Calculated properties

TiTaMoMn (F-43m) by r2SCAN -> mean Bader charge (Ti) 1.22 e, mean Bader charge (Ta) 0.30 e, mean Bader charge (Mo) -0.96 e, mean Bader charge (Mn) -0.55 e
CsTl(SO<sub>4</sub>)<sub>2</sub> (P-3) by r²SCAN shifted to the HSE06 gap -> refractive index at 589 nm (across c) 1.69, refractive index at 589 nm (along c) 1.73